Calculations on Pt2FePd5 in I4/mmm with PBEsol yield a DOS within ~0.4 eV of EF of 1.243 states/eV per atom, a spin polarization near the Fermi level of -22.37 %, an isotropic shear modulus μ (Hill approximation) of 79.67 GPa, a polycrystalline Young's modulus (Hill) of 213.6 GPa, a maximum zone-centre vibrational frequency of the computational cell of 242.8 cm-1 and a highest spin moment of any atom of 3.356 μB.